Simulation summary

hcp Mg (P63/mmc), Sn substituting for Mg, 1 in 36 / DFT-r2SCAN (remark: doubtful: the k-mesh, or the interpolation on it, may be too coarse) / lattice constant a: 3.179 Å / lattice constant c: 5.124 Å